Calculated properties

SrGe4O9 (space group C2) / HISS / bulk modulus B0: 134 GPa
TiTaMo2 (space group F-43m) / r2SCAN meta-GGA / bulk modulus B0: 211 GPa
tetragonal Y2VAsO8 (space group #119) / DFT (PBEsol) / bulk modulus B0: 137 GPa
orthorhombic K2SrCdBiSb (space group #24) / SevenNet-l3i5 (machine-learned potential) / bulk modulus B0: 16 GPa
orthorhombic YSc2GaN4 (space group #47) / PET-OMAD-S (machine-learned potential) / bulk modulus B0: 191 GPa
monoclinic ordered Rb0.5Na0.5InBr2 (space group #10) / MACE-MPA-0 (machine-learned potential) / bulk modulus B0: 17 GPa
In2GaAlSb4 (space group I-4) / PET-MAD-S 1.6 (machine-learned potential) / bulk modulus B0: 45 GPa
Cs2YLuS4 (space group P-3m1) / PET-MAD-S 1.6+D3(BJ) (machine-learned potential) / bulk modulus B0: 48 GPa
trigonal Sc2MnIr2Sn (space group #164) / HSE06 hybrid DFT / bulk modulus B0: 143 GPa
hexagonal CsY2TlS4 (space group #187) / DFT (PBEsol) / bulk modulus B0: 48 GPa
tetragonal MgAg2SnS4 (space group #111) / rVV10 / bulk modulus B0: 54 GPa
trigonal La3Tl2Ga (space group #164) / DFT (PBEsol) / bulk modulus B0: 55 GPa
Pd5In (space group R32) / DFT (PBEsol) / bulk modulus B0: 182 GPa
rock-salt GaP (space group Fm-3m) / r2SCAN meta-GGA / bulk modulus B0: 99 GPa [experimental value: GaP (zincblende, F-43m): bulk modulus 88.7 GPa]
monoclinic Sr2Sc2O5 (space group #12) / DFT (PBEsol) / bulk modulus B0: 86 GPa
Cd3ZnTe4 (space group R3m) / MACE-MPA-0 (machine-learned potential) / bulk modulus B0: 36 GPa